With HSE06 on r2SCAN geometries, we obtain for a Zn atom (bonded to 4 O; 3.94 Å from the defect) at an O vacancy (charge +2; the missing O was bonded to 1 In, 1 Ga and 2 Zn; nearest metals In at 2.2 Å, Ga at 2.4 Å, Zn at 2.4 Å, Zn at 2.5 Å and In at 3.6 Å) in amorphous InGaZnO$_4$ cooled from the melt at 270 K/ps (remark: such values missed their lab check; a learned potential made the glass) a quadrupole coupling C_Q of ⁶⁷Zn of 27.9 MHz.